Computed values

We ran rev-vdW-DF2//r²SCAN+rVV10 on the reaction O-[C5H13O2Si]* + HfCp2Me2 → O-Hf(C5H5)2Me* + [C5H13O2Si]Me (HfCp2Me2 = bis(cyclopentadienyl)dimethylhafnium) at a full inhibitor layer of trimethoxy(propyl)silane (bound by Si(nPr)(OMe)3 + H* → SiC5H13O2* + CH4O; 2.8 per nm²) on amorphous SiO2 with 4.1 OH per nm² (1.45 nm² cell) (remark: not checked against measurements; from a constrained structure, not a true saddle; one patch of a glass that a learned potential made; the slab has a lower form) and found that its TS energy relative to separated reactants is 2.79 eV and its activation energy from the adsorbed state is 3.35 eV.
We ran PBE0-D3(BJ)//ωB97X-D3(BJ) on the gas-phase dissociation As(vinyl)2 → As(vinyl) + C2H3 (remark: not checked against measurements) and found that its BDE at 0 K is 3.08 eV.
When the gas-phase dissociative electron attachment e⁻ + Y(OMe)3 → Y(OMe)2⁻ + OCH3 is calculated with ωB97M-V//ωB97X-D3(BJ) (remark: not checked against measurements), the 0 K thermochemical threshold energy is 3.95 eV.
When a surface N atom (bonded to 3 H and Al; donating 2 H bonds to F, donating 2 H bonds to N; level with the adsorbate-free surface's top heavy atom) beside reacted hexafluorobutadiene (split into C4HF5 (with H from the slab, on N) and F (with no bond to the surface)) on (3NH$_2$ + NH$_3$)/AlN(0001) with one adsorbate on each top-layer Al (at a coverage of 1.00/nm²) is calculated with r²SCAN on r²SCAN+rVV10 geometries (remark: the slab has an unscreened polarization field; other products may be lower), the N Bader charge (ground state) is -1.55 e and the q$_{Bader}$(N) with the core hole (hole charge included) is -1.42 e.
We ran ωB97M-V/SMD//B3LYP-D4 on the aqueous cleavage of the In-N bond of In(OH)F(H2O)-NHIn(OH)2(H2O) (a cluster model of InN) by HCl (3 further explicit waters, etchant at 1 mol/L, its parts already together, a path on which the metal first binds the new group) (remark: this method missed its lab check; includes the metal's uptake of water; the metal may hold too few waters; forms with a further bridge, which can be much lower, were left out) and found that its electronic complexation energy (reactant complex minus separated reactants) is -162.0 kJ/mol, its TS1 electronic energy relative to the free reactants (In-Cl bond forms) is -131.8 kJ/mol, its E$_{el}$(intermediate) − E$_{el}$(separated reactants) with the bond intact and a new non-H2O ligand on the metal is -176.1 kJ/mol, its TS2 electronic energy (In-N bond breaks, vs. free reactants) is -106.8 kJ/mol and its ΔE$_{el}$(separated reactants → product complex) is -169.7 kJ/mol.
When a slab model of the tetragonal HfO$_2$ (110) surface (P42/nmc, free-standing, 8 cation layers) (indexed with a = 3.6 Å, b = 3.6 Å, c = 5.2 Å, slab cell relaxed in plane, per-area values normalized to the as-cut area, no adsorbates) is calculated with r²SCAN+rVV10 (remark: not checked against measurements), the average Bader charge on the cations of cation plane 1, counting inwards from the surface (mean of the two sides) is 2.58 e, the average Bader charge on the cations of cation plane 2, counting inwards from the surface (mean of the two sides) is 2.66 e, the average Bader charge on the cations of cation plane 3, counting inwards from the surface (mean of the two sides) is 2.67 e and the average Bader charge on the cations of cation plane 4, counting inwards from the surface (mean of the two sides) is 2.67 e.
We ran r²SCAN with HSE06 band edges on Rh on Si's site in Si2ON2 (Cmc21) and found that its zero-phonon line for electron capture in charge state 0 is 3.55 eV, its Franck–Condon shift for electron capture at charge 0 is 0.91 eV, its mean phonon energy ħω for electron capture at q = 0 is 82 meV, its configuration-coordinate crossing-point barrier for electron capture by the 0 charge state is 1.93 eV and its full width at half maximum of the emission band at 300 K for electron capture at charge 0 is 0.67 eV.
When Al substitutional at the Se site of freestanding single-layer 2H-MoSe$_2$ is calculated with rev-vdW-DF2 (remark: a lower bound, as the guest's own compounds aren't counted; not checked against measurements), the neutral dopant formation energy in Mo-rich conditions with fcc Al as the dopant reference is 2.36 eV and the neutral dopant formation energy in Se-rich conditions with fcc Al as the dopant reference is 3.29 eV.